Compound & Theory & Remark & Formation enthalpy of the neutral defect with respect to O2(g) and Se(s) [eV] \\
\hline
O_Se in free-standing monolayer 2H-MoSe2 & r2SCAN+rVV10 & not checked against measurements & -1.55 \\